Calculated properties

Crystal & Symmetry & Functional & Computed bandgap energy [eV] \\
\hline
SnGe$_3$SeS$_2$Te & Pm, no. 6 & HSE & 0.85 \\